DFT results

* Tm₂In (space group P6₃/mmc, no. 194): DFT-LDA net spin moment 0.9 μB/atom
* NaBiTe₂ (space group R3m, no. 160), in the InBiTe₂ lattice: RS-DDH+SOC calculated band gap 0.7 eV
* AuZn₄ (space group I4/mmm, no. 139): HISS (remark: doubtful: this method may have relaxed the cell to another structure than the given one) density of electronic states g(E) within roughly 0.2 eV on either side of the Fermi level 0.212 states/eV per atom
* SrCdCu2As2 (space group P-3m1): GGA-PBEsol density of electronic states g(E) within roughly 0.2 eV on either side of the Fermi level 0.131 states/eV per atom, VRH shear modulus G 23.65 GPa, Young's modulus E in the Hill approximation 64.15 GPa, C11 158.9 GPa, C12 63.36 GPa, C13 45.09 GPa
* InBiO₂ (space group P6₃/mmc, no. 194), (112̄0) plane strained biaxially by -3.6%: r²SCAN (remark: doubtful) strain energy 29.72 meV per atom
* BaSr₂AlO (space group P4/mmm, no. 123): SOGGA (remark: without LO-TO splitting) highest optical phonon frequency at Γ 220 1/cm
* MnCuPt₈ (space group P4/m, no. 83): GGA-PBEsol (remark: not the ground state) B0 254 GPa
* InAl₂BN₄ (space group P4̄2m, no. 111), (001) plane strained biaxially by +3%: HSE03 calculated band gap 2.7 eV
* CaZnAl (space group C2/m, no. 12): N12 density of electronic states g(E) within roughly 0.2 eV on either side of the Fermi level 0.482 states/eV per atom
* TaNb₂Ru₂N₅ (space group P3m1, no. 156): HISS density of electronic states g(E) within roughly 0.2 eV on either side of the Fermi level 0.600 states/eV per atom
* NaSe (space group R3m): PBEsol+D3+SOC calculated lowest direct band-gap energy E_dir 0.210 eV
* WMoSe4 (space group Cm): optPBE-vdW volume per atom 22 Å3/atom